Calculated properties

CHOH adsorbed on Ir(211) precovered with 9.1 CO per nm², 1.09 nm² cell / rev-vdW-DF2 (remark: this method missed its lab check on clean surfaces) / E_form (ref. CH4(g), H2O(g), H2(g)): 1.34 eV / weakening of adsorption relative to the clean surface (positive if weaker): 0.89 eV
dication [Au(HSO4)(H2O)3]²⁺ in water, square planar, singlet, ligand bound by 1 sulfuryl O, protonated at sulfuryl O; ligand, in any protonation state: sulfate / B3LYP-D4/C-PCM with 12 explicit outer waters / average Au–O bond length to the ligand's sulfuryl O atoms: 2.014 Å / d_avg(Au–OH₂): 2.005 Å / number of H-bonds donated by the solute to the outer waters: 6 / number of solute–outer water hydrogen bonds with the solute as acceptor: 1
cubic intermetallic IrAl (No. 221), V_{Ir} migration, diffusion of a constituent element / RPBE on r²SCAN geometries (remark: not checked against measurements; activation energies built on it missed their lab check) / activation energy for migration in three dimensions: 4.54 eV
aqueous complex formation ([Co(H2O)6]^2+ + C6H18N4 = [Co(C6H18N4)(H2O)2]^2+ + 4 H2O), ligand, in any protonation state: triethylenetetramine / PBE0-D3(BJ)/SMD//B3LYP-D4 with 12 explicit outer waters (remark: the same calculation in ωB97M-V/SMD missed its lab check; the method's mean absolute error on like measurements is 3.3 log units) / log stability constant (log₁₀ K) at 25 °C: 21.1
half-monolayer (2×1) phase of O in triply coordinated sites on W(110), surface W atom (bonded to 2 O and 10 W, and to F of the adsorbate; 1.2 Å below the adsorbate-free surface's top heavy atom) beside reacted MoF6 (split into F5Mo (on O and W) and F (on W)), adsorption density 0.88 nm⁻² / PBEsol ΔSCF on r²SCAN+rVV10 geometries (remark: its lab check passed, but had no case like this; other products may be lower) / W 4f7/2 core-level binding energy (CLBE, Fermi-level reference, aligned to one measured peak): 31.79 eV / ΔBE(W 4f7/2) vs. the substrate peak: 0.40 eV
wurtzite BeO (No. 186), pair made of an O vacancy and the H interstitial, in the q = +1 charge state / r2SCAN meta-GGA (remark: such values missed their lab check, which had only other elements; the H fills the vacancy; functionals differ on Be's initial-state shifts) / average change in beryllium 1s binding energy from its perfect-crystal value for 3 atoms 1.8 Å from the defect center (initial-state approximation): 1.05 eV / Be 1s XPS binding energy shift from the pristine host (initial-state approximation, one atom 1.9 Å away from the defect center): 1.07 eV
clean Ni(111) single-crystal surface, ordered monolayer of the thiol C6HF5S (R-SH → RS* + ½ H2, R = pentafluorophenyl), areal density 3.21 nm⁻², 2-molecule supercell / BEEF-vdW on rev-vdW-DF2 geometries (remark: this kind of calculation missed its lab check; such changes were mostly too negative) / coating-induced work function change: 0.04 eV
Ru(PhEt) adsorbed on Ru(10-15) precovered with 13.3 O per nm², 1.35 nm² cell, PhEt: ethylbenzene / rev-vdW-DF2 (remark: the search may have missed a lower arrangement of the layer) / adsorbate net charge from Bader charge analysis: 1.17 e / adsorbate-induced work function change: -1.86 eV / harmonic ν_max of the adsorbate: 3133 cm-1
ZrN (Fm-3m), Fe on Zr's site at the coherent twin boundary through the cations on (111) / r2SCAN meta-GGA / magnetic moment of Fe at the site nearest the fault plane: 3.19 Bohr magnetons / magnetic moment of the iron atom at a site remote from the fault plane: 3.21 Bohr magnetons
HCl-dosed-and-adsorbed Ge(100)(2×1)-H (one H atop each dimer atom, 3.1 HCl taken up per nm²), periodic surface cell, 1.28 nm² in area / r²SCAN+rVV10 (remark: a rebuilt layer, which a real surface needn't reach; this method missed its lab check on level shifts) / highest occupied state of the slab's upper half relative to the vacuum level: -5.82 eV / E_CBM − E_vac for the slab's top half: -4.22 eV
reaction NiCpN* → Ni(Cp)* + N* on Al-terminated Ni2Al3(10-11) / r²SCAN+rVV10//rev-vdW-DF2 (remark: this method puts whole depositions too far uphill) / reaction energy with each species adsorbed separately: -2.06 eV
reaction Al(CH3CH(CH2)CH3)(Cp)* → Al(Cp)* + CH3CH(CH2)CH3* on Al/Cu-terminated θ-CuAl2(101) / optB88-vdW//rev-vdW-DF2 (remark: this method puts whole depositions too far uphill) / reaction energy with each species adsorbed separately: -0.12 eV
F-43m CdTe host with antimony incorporated at 6.25% of the tellurium lattice positions (9.0×10²⁰ cm⁻³), neutral dopants in a periodic supercell, lattice constants fixed at the undoped r2SCAN+rVV10 values, without SOC / r2SCAN meta-GGA (remark: not checked against measurements; the mass is rough, as the band is strongly mixed) / v_doped/v_undoped (band velocity at the Fermi surface, supercell folding corrected): 1.03
4H-SiC (P63mc), Mg on Si's site next to Ti on Si's site, 4H polytype, charge -2, C1 symmetry, local vibrational mode: the 3rd highest of 5, mostly of atoms other than the defect's Mg, in a phonon gap / RPBE at r²SCAN's lattice (remark: its lab check passed, but had no case like this) / vibrational frequency in the harmonic approximation: 695 cm-1
Al/P co-doped tetragonal HfO2 (P42/nmc) with 3.12% Al and 3.12% P on the cation sites, unstressed, disorder represented by a single Hf30AlPO64 quasirandom cell / DFT (PBEsol) (remark: the same calculation in r2SCAN+rVV10 missed its lab check; a more distorted form of the stress-free polar phase is lower; the tetragonal cell is distorted, and is tetragonal only on average) / energy relative to the polar o-phase (Pca2_1): -19.0 meV per formula unit
α-cristobalite SiO2(101) with 4.9 single silanols per nm², band of the torsion of OH bonded to Si (mixed with the Mo-C stretch of C bonded to Mo and O; one mode per cell) at the reacting site after the step Mo(CO)6 → Mo(CO)5* + CO, 1.6 nm² cell / r²SCAN+rVV10 (remark: not checked against measurements; the product may have lower forms; less sure, as it couples to atoms that were held) / IR intensity per cell with the field normal to the surface: 0.2 km/mol